crystal; case; method; remark; mean length of the B-O bonds to the surface [Å]; mean Bader charge of a molecule's largest adsorbed fragment [e]; change in the cell's dipole moment from the uninhibited surface (positive if its positive end points outward) [e Å]
a-SiO2 with a surface OH coverage of 4.1 per nm²; full inhibitor layer of pinacolborane (bound by HBpin + H* → BC6H12O2* + H2), supercell area 1.45 nm², surface density 2.8 molecules per nm²; r2SCAN+rVV10; "one patch of a glass that a learned potential made; sensitive to the site; the slab has a lower form; this layer may not form"; 1.36; 0.82; 0.96